TlRb$_2$CsBr$_4$ in P2/m, #10 by r²SCAN+rVV10 -> ΔE$_f$ -1.72 eV atom⁻¹
CeCaBr$_6$ in C2/m, #12 by r²SCAN+rVV10 -> ΔE$_f$ -1.93 eV atom⁻¹
Zr3Co3Zn in Cmcm by r²SCAN -> ΔE$_f$ -0.23 eV atom⁻¹
ThCaRb$_2$Se$_4$ in P2/m, #10 by r²SCAN+rVV10 -> ΔE$_f$ -1.95 eV atom⁻¹
SnPbCl$_6$ in R-3, #148 by r²SCAN+rVV10 -> ΔE$_f$ -1.28 eV atom⁻¹
AlIrLa in Pnma, #62 by r²SCAN -> ΔE$_f$ -0.87 eV atom⁻¹
InPdSr in Pbcm, #57 by r²SCAN -> ΔE$_f$ -0.68 eV atom⁻¹
BaZn(SeO4)2 in R-3 by r²SCAN -> ΔE$_f$ -1.43 eV atom⁻¹